First-principles data

formula & symmetry & method & result \\
\hline
RuMnTi$_{2}$ & P4/mmm, tetragonal & r²SCAN & relative change in magnetic moment per unit volumetric strain, (dM/M)/(dV/V) 6.47; modulus of hydrostatic compression 153 GPa \\
GaRhRuHf & F$\bar{4}$3m, cubic & r²SCAN & enthalpy of formation -0.88 eV atom⁻¹ \\
Ir$_{2}$NiCr & I4/mmm, tetragonal & r²SCAN & chromium site moment 2.12 Bohr magnetons; nickel site moment -0.82 Bohr magnetons; iridium site moment -0.47 Bohr magnetons \\
Y12Co6Ge & Im-3 & r²SCAN & mean Bader atomic volume of yttrium 19.8 Å^3; mean Bader atomic volume of cobalt 25.8 Å^3; mean Bader atomic volume of germanium 43.2 Å^3 \\
GaZn$_{4}$Ba$_{5}$ & P4/mmm, tetragonal & r²SCAN & luminous transmittance of a 10 nm thick film 34 %; hyperbolic window width 0.00 eV; mean imaginary dielectric constant ε₂ due to interband transitions at wavelengths of 800 to 2500 nm 27 \\
In$_{2}$Pd$_{2}$Sc & P$\bar{3}$m1, trigonal & r²SCAN & real part of the dielectric constant at a wavelength of 633 nm 2.6; imaginary part of the dielectric constant at a wavelength of 633 nm 21 \\
Ru$_{2}$HfY & P4/mmm, tetragonal & r²SCAN & shortest Hf–Ru distance 2.79 Å; shortest Y–Ru distance 2.95 Å \\
Al$_{4}$NiFe$_{2}$ & I4/mmm, tetragonal & r²SCAN & average net Bader charge per Fe atom -2.07 e; average net Bader charge per Ni atom -1.84 e; average net Bader charge per Al atom 1.50 e \\